Simulation summary

[r2SCAN+rVV10] MoSSe [P-6m2], As_Se defect (site 1 of 2), substitution level 1/12 (remark: doubtful): cell spin magnetic moment = 0.285 μ_B, largest local spin magnetic moment μ_spin = 0.055 μ_B